We ran transition-state theory on optB88-vdW//r2SCAN+rVV10 on the reaction N-H* + MoO2Cl2 → N-MoO2Cl* + HCl on AlN(0001) with three NH2 and one NH3 per four surface Al atoms (at a gas pressure of 10 Pa, in a 1.00 nm² simulation cell) (remark: not checked against measurements; other bonds change too; the adsorbed by-product has given its proton to another atom; the polar slab has an unscreened field) and found that its activation energy from the local Arrhenius slope for gaseous product desorption at 250 °C is 0.73 eV and its log10 of the rate coefficient for desorption of the gaseous product in s⁻¹ at 250 °C is 9.6.

We ran HSE on the C-Si pair (CO–SiHf) in baddeleyite-type hafnia (charge +1, spin 1/2, on the O site with 4 Hf at a mean 2.20 Å, about C1 symmetry, nucleus: Si with 3 O at 1.64 to 1.67 Å and 1 C at 1.85 Å, part of the defect, 1.85 Å from the atom with the most spin) (remark: this charge is never the stable one) and found that its local spin population from Voronoi analysis is 0.024 electrons, its s-orbital spin population in the atom's PAW sphere is -0.004 electrons, its spin-up minus spin-down p occupation in the atom's PAW sphere is 0.001 electrons and its d contribution to the site's PAW-sphere spin magnetisation is 0.009 electrons.

We ran GGA-PBEsol on the band of the rock of CH3 bonded to C (mixed with the C-C stretch of CH2 bonded to C and Si; skeletal bend at Si bonded to C and three O; the lower in wavenumber of 2 such; one mode per cell) at the reacting site after the step O-H* + Si(nPr)(OMe)3 → O-Si(nPr)(OMe)2* + MeOH on a-SiO2 terminated by OH at an areal density of 4.1 nm⁻² (supercell cross-section 1.5 nm²) (remark: such values missed their lab check in r2SCAN+rVV10; one small patch, and a learned potential made the glass; the product may have lower forms) and found that its ω_harm is 891 1/cm.

We ran HSE06 on r2SCAN geometries on an O atom (bonded to 2 Ga and 1 Zn; 3.08 Å from the defect) at an O vacancy holding one H (charge -1; as H on metal; the missing O was bonded to 3 Ga; nearest metals Ga at 1.4 Å, In at 2.1 Å, Zn at 2.4 Å, Ga at 3.3 Å and Ga at 3.4 Å) in a-InGaZnO (In:Ga:Zn = 1:3:2) (remark: such values missed their lab check; a learned potential made the glass; metals trap two of the electrons, and in HSE06 such forms are almost never as stable as charge +1) and found that its C_Q(¹⁷O) is 6.35 MHz.

When the hcp Ru(0001) / 7.2 Cl atoms per nm² / CsCl-type RuAl(110) junction (bottom-up layer order, 15:8 surface-cell ratio, up to 2% applied strain, close-packed rows parallel) is calculated with RPBE (remark: the same calculation in r2SCAN missed its lab check; an idealized interface; the parted faces rebuild; a lower structure may exist), the work of separation at the weakest cut is 1.32 J m-2.

We ran rev-vdW-DF2//r2SCAN+rVV10 on the reaction Ru(EtCp)2 → C14H17Ru* + H* (by C-H scission; Ru(EtCp)2 = bis(ethylcyclopentadienyl)ruthenium) at a full inhibitor layer of (dimethylamino)trimethylsilane (bound by SiMe3(NMe2) → SiC5H14N* + ½ H2; 1.9 per nm²) on bare Ru(0001) (1.57 nm² cell) (remark: not checked against measurements; the inhibitors move aside, over an unknown barrier; the top may be a constrained point on the way into the layer) and found that its TS energy relative to separated reactants is -0.10 eV and its ETS(inhibited) − ETS(uninhibited), each at its best site is 1.73 eV.

We ran transition-state theory on ωB97M-V//PBE0-D3(BJ) on the gas-phase reaction GaH2Me → GaH + CH4 (remark: not checked against measurements) and found that its log10(k∞/s⁻¹) at 200 °C is -16.3, its log10(k∞/s⁻¹) at 300 °C is -10.9 and its log10(k∞/s⁻¹) at 400 °C is -7.2.

When a Zn atom (bonded to 4 O; 3.73 Å from the defect) at an O vacancy holding one H (charge +1; as H on metal; the missing O was bonded to 1 In, 1 Ga and 1 Zn; nearest metals Zn at 1.8 Å, Ga at 2.2 Å, In at 2.2 Å, Ga at 3.2 Å and Zn at 3.7 Å) in underdense amorphous InGaZnO4 of density 4.75 g/cm³ is calculated with r²SCAN (remark: such values missed their lab check; a learned potential made the glass), the zinc-67 quadrupolar coupling C_Q is -17.8 MHz and the EFG tensor asymmetry is 0.76.

When gaseous InMe(NH3) (name: ammine(methyl)indium) is calculated with r2SCAN-D4//ωB97X-D3(BJ) (remark: not checked against measurements; the ion is at best metastable; a dipole-bound anion wouldn't show in this basis), the adiabatic electron affinity (anion is a weakly bound complex of fragments) is 0.10 eV.

We ran rev-vdW-DF2 on a single Cu-for-Al substitution 2.5 Å under the mixed Al–Sc termination of Al3Sc(111) (remark: this method missed its lab check on pure metals) and found that its substitution energy of Cu for Al relative to bulk Cu and bulk Al is 0.48 eV and its solute segregation energy (zero at the corresponding site 4.9 Å deep, negative where this site is more stable) is 0.18 eV.

We ran r2SCAN+rVV10//rev-vdW-DF2 on dissociation of adsorbed CF into C* and F* on Mo(110) (remark: not checked against measurements) and found that its energy change of the surface reaction, each species adsorbed on its own is -1.68 eV.

When the reaction TaBr5(g) + 9/2 SiH4(g) → TaSi2(s) + 5/2 SiBr2(g) + 9 H2(g) is calculated with optB88-vdW//rev-vdW-DF2 (remark: this method missed its lab check, putting depositions too far uphill), the reaction energy from total electronic energies is 2.22 eV, the ΔG at 200 °C with each gas at 1 bar is -1.58 eV, the ΔG at 300 °C with each gas at 1 bar is -2.29 eV and the ΔG at 400 °C with each gas at 1 bar is -3.02 eV.

We ran PBEsol ΔSCF on r2SCAN+rVV10 geometries on a C atom (bonded to 2 C and O, and to Ni of the surface) of intact adsorbed acetylacetone (enol) on bare Pnma-NiSi(010) (shortest cell edge along b) (at a coverage of 0.89/nm²) (remark: its lab check passed, but had no case like this; the thin slab distorts; the surface is metastable, as it has a lower form) and found that its BE(C 1s) relative to the Fermi edge with single-line experimental calibration is 286.28 eV.

When the reaction MoCl5 → MoCl4* + Cl* at a full inhibitor layer of aniline (bound by aniline → C6H6N* + H*; 4.5 per nm²), less one molecule per cell, on pristine C54-TiSi2(001) (at a gas pressure of 10 Pa, in a 1.57 nm² simulation cell) is calculated with transition-state theory on rev-vdW-DF2//r2SCAN+rVV10 (remark: not checked against measurements; from a constrained structure, not a true saddle; the inhibitors move aside, over an unknown barrier; the slab has a lower form; with estimated vibrations), the log10 of the site-normalised forward rate (s⁻¹) at 400 °C, reverse step neglected is 4.1.

When InMe3 adsorbed on Si0.5Ge0.5(100)-(2×1), with one H on each dimer atom (molecular adsorption, coverage 0.82 nm⁻²) is calculated with RPA+rSE@PBEsol//r2SCAN+rVV10 (remark: not checked against measurements; one random arrangement of the alloy; at best metastable, as a reacted form is lower in r2SCAN+rVV10), the ΔE_ads (negative means binding) is -0.55 eV.

We ran RPBE ΔSCF on r2SCAN+rVV10 geometries on a C atom (bonded to 3 H and C) of intact adsorbed EtOH on bare Co(0001) surface (at a coverage of 1.19/nm²) (remark: the hole is probably overscreened in this small cell) and found that its BE(C 1s) relative to the Fermi edge with single-line experimental calibration is 285.10 eV.

We ran RPBE + transition-state theory with r2SCAN vibrations on Al2Ca in Fd-3m (0.2 at.% excess Ca) (remark: the same calculation in r2SCAN missed its lab check on diffusion in compounds; a lower path may exist) and found that its activation energy for net-transport (not tracer) diffusion of Al at 300 °C is 1.37 eV, its log10 of the mass-transport (non-tracer) diffusion coefficient of Al in cm²/s at 100 °C is -20.9, its log10 of the mass-transport (non-tracer) diffusion coefficient of Al in cm²/s at 300 °C is -14.5 and its log10 of the mass-transport (non-tracer) diffusion coefficient of Al in cm²/s at 400 °C is -12.7.

When a Ga monovacancy (VGa) in wurtzite gallium(III) nitride (total magnetization (μB): 0 for q = +1, 1 for q = 0, metastable minimum for q = 0) is calculated with DD-r2SCAN (remark: the spin is unsure; may be a broken-symmetry spin state; such values missed their lab check), the ΔE_rel at q = +1, initial geometry q = 0 is 0.65 eV, the mean number of phonons emitted (Huang–Rhys factor) on relaxing in charge state +1 from the charge 0 geometry is 16, the effective mode energy in charge state +1, one-dimensional +1/0 configuration coordinate is 34 meV, the ΔE_rel at q = 0, initial geometry q = +1 is 0.56 eV, the mean number of phonons emitted (Huang–Rhys factor) on relaxing in charge state 0 from the charge +1 geometry is 14 and the effective mode energy in charge state 0, one-dimensional +1/0 configuration coordinate is 33 meV.

When ruthenium aluminide in #221 is calculated with PBEsol on rescaled r2SCAN geometries (remark: not checked against measurements), the area-normalised bulk conductance in the ballistic limit ([111] direction, 300 K) is 1.39 ×10¹⁵ S/m².

When an O vacancy near the interface of Al2O3 on Al0.25Ga0.75N(0001) (1.1 Å into the amorphous Al2O3 from interface 2, the N face, (000-1), of Al0.25Ga0.75N against Al2O3, at a site bonded to 3 Al) is calculated with HSE (remark: one site in one model; the defect moves or rebonds away from this site), the total spin magnetization in charge state 0 is 0.00 μ_B and the shortest Al-Al distance across the vacancy in charge state 0 is 2.99 Å.

We ran GGA-PBEsol on polar orthorhombic (Pca21) Hf0.5Zr0.5O2 with Si on 6.25% of the cation sites (stress-free, one quasi-random Hf15Zr15Si2O64 cell) and found that its mean static k value at fixed strain is 26.3, its low-frequency dielectric constant along [100], the long axis, at constant strain is 20.0, its static dielectric constant along b at fixed strain is 29.0 and its clamped static relative permittivity along the polar axis c is 29.8.

When a surface Ir atom (bonded to 9 Ir, and to C of the adsorbate; 0.1 Å above the adsorbate-free surface's top heavy atom) beside intact adsorbed HCHO on bare Ir(111) surface (at a coverage of 0.98/nm²) is calculated with PBEsol ΔSCF on r2SCAN+rVV10 geometries (remark: at best metastable, as a reacted form is lower), the BE(Ir 4f7/2) relative to the Fermi edge with single-line experimental calibration is 60.47 eV and the Ir 4f7/2 BE shift from the substrate signal is -0.34 eV.

We ran r²SCAN on wurtzite-type GaN with gadolinium substituted on 33.3% of the cation sites ((0001) film, +3% epitaxial strain, one Ga32Gd16N48 SQS supercell) (remark: not checked against measurements) and found that its thickness-extensional coupling factor squared, k_t² is 11.1 %.

When a substitutional Ag impurity at the Cd site (AgCd) in zinc-blende cadmium sulphide (at the chemical-potential limit giving the lowest formation energy, Δμ(Ag) = -0.17 eV, Δμ(Cd) = -1.58 eV (elemental references)) is calculated with r2SCAN with HSE06 band edges (remark: not checked against measurements), the formation energy at the VBM for charge state +2 is 1.25 eV, the formation energy at the VBM for charge state -1 is 1.78 eV and the E_form (EF at midgap) is 0.73 eV.

We ran PBEsol + Boltzmann transport with a constant mean free path on CdTi2C in #194 (r2SCAN lattice parameters and atomic positions) (remark: the same calculation in r2SCAN missed its lab check; so anisotropic that a polycrystal's value can lie far from the mean) and found that its apparent carrier concentration from the magnitude of the mean Hall coefficient at 295 K is 1.86 ×10²² cm⁻³ and its Hall mobility at 295 K normalized to a 1 nm mean free path is 2.41 cm²/Vs.

When the reaction Si-O + H2O → Si-OH + H-O of one molecule with one Si-O bond in amorphous CaMgSi2O6 (at one 1.91 Å bond picked for a low product, with the attacked Si bonded to 5 O, and the leaving O to 2 Si and 1 Mg at angles of 93° and 138° to the bond) is calculated with transition-state theory on r2SCAN+rVV10 (remark: not checked against measurements; a learned potential made the glass; other bonds change too; may be several orders of magnitude too high; the search is unsure in glasses with a metal; the highest of 2 saddles; includes the molecule's move from another atom, where it may react more easily; no tunnelling or back reaction), the log₁₀ of the elementary-step rate constant in s⁻¹ once the molecule has reached the bond, at 25 °C is -2.7.

When a shorted FeCAP made of (001)-oriented Pca21 ZrO2 and (111)-oriented, vanadium-terminated VN electrodes (monodomain film of 8 cation layers, rocksalt VN electrodes strained to the film lattice, sharp interfaces, P relative to cubic fluorite) is calculated with LDA on r2SCAN+rVV10 geometries (remark: not checked against measurements; the electrode is strained by up to 5.0%), the through-thickness electric field in the film (positive along P, negative against it) is 1.2 MV/cm.

When layered hexagonal (held flat) GaN with Be on 2.08% of the cation sites and O on 2.08% of the anion sites (stress-free, one quasi-random Ga47BeN47O cell) is calculated with r2SCAN+rVV10, the effective coordination number of O is 2.5 and the average length of bonds to O is 1.825 Å.

When an isolated pair of neutral S and Ar atoms (lowest electronic state found, head-on collision, by centre-of-mass energy) is calculated with scalar-relativistic PBE0 (remark: not checked against measurements), the r_min(E = 1 eV) is 2.308 Å, the r_min(E = 3 eV) is 1.754 Å, the r_min(E = 10 eV) is 1.462 Å, the r_min(E = 30 eV) is 1.219 Å, the r_min(E = 100 eV) is 0.956 Å and the r_min(E = 300 eV) is 0.684 Å.

We ran LC-ωPBE-D3(BJ)/SMD//B3LYP-D4 with no outer waters on [In(H2O)6]^3+ + C2F3O2^- <=> [In(C2F3O2)(H2O)5]^2+ + H2O (aqueous) (ligand, in any protonation state: trifluoroacetate) (remark: the same calculation in ωB97M-V/SMD missed its lab check; the method's mean absolute error on like measurements is 8.8 log units) and found that its log stability constant (log₁₀ K) at 25 °C is 5.2.

When TS2 for H3PO4-assisted Si–N hydrolysis of Si(NHSiH3)2(OH)-NHSiH3 (Si3N4 cluster model) in water (3 further explicit waters, etchant at 1 mol/L, associative path; at this point: H transfer) is calculated with B3LYP-D4/C-PCM, the Si-N bond distance (bond to the leaving group) is 2.042 Å and the imaginary-mode frequency νi (magnitude) is 978 1/cm.

We ran rev-vdW-DF2 on Rh(C2H5)Cl2(ads) → Rh(C2H4)Cl2(ads) + H(ads) on the Rh(111) surface (remark: this method puts whole depositions too far uphill) and found that its energy change of the surface reaction, each species adsorbed on its own is -0.38 eV.